First-principles data

Calculations on CuZnSb [F-43m] with linear response in r2SCAN yield an electron-phonon interaction constant λ of 0.43.
Calculations on orthorhombic thorium tin hydride (ThSnH) [Cmcm] with linear response in PBEsol yield an electron-phonon interaction constant λ of 0.59.